Compound & Symmetry & Case & Functional & Remark & Result & observed \\
\hline
Na2PtS2 & Immm & (010) surface, 6.6 Å film & DFT-HSE06 & - & CBM depth below vacuum 2.87 eV & - \\
Cs$_2$TlSb & P2$_1$/m & (010)-oriented surface, 7.1 Å film & MS0 & - & CBM depth below vacuum 1.76 eV & - \\
Mn3GeC & I4/mcm & - & DFT-HSE06 & doubtful & average DOS within approximately ±0.4 eV of the Fermi level 0.330 states/eV per atom; spin polarisation of the electronic states near the Fermi level -37.74 %; maximum site-projected spin moment 3.841 μ_B & - \\
ScCuGa & Pnma & - & DFT-r2SCAN & - & lattice constant a 6.516 Å; length of lattice vector b 4.186 Å; c 7.221 Å; volumetric mass density 6.011 g/cm^3; mean nearest-neighbour (NN) spacing 2.571 Å; average nearest-neighbor distance around Cu (CN = 10) 2.759 Å & - \\
SrCa4Mg & - & (110) film, about 8 Å thick (on the ordered crystal's own axes) & AM05 & - & work function φ 1.54 eV & - \\
Ba$_2$NF & R$\bar{3}$m & (10$\bar{1}$0)-oriented surface, 5.7 Å film & r2SCAN+D3(BJ) & - & work function φ 1.92 eV & - \\
BaTiO$_3$ & C2/m & (001)-oriented surface, 12.1 Å film & DFT-PBEsol & - & CBM depth below vacuum 2.90 eV & BaTiO3 (P4mm): electron affinity = 3.82 eV \\
InGa$_3$P$_3$Sb & Pm & neutral In on the P site (In$_\text{P}$) (next to 4 Ga), 32-atom cell, from the pure elements & r2SCAN+rVV10 & doubtful: it includes the strain energy of another functional's geometry & E$_{form}$ 1.83 eV & - \\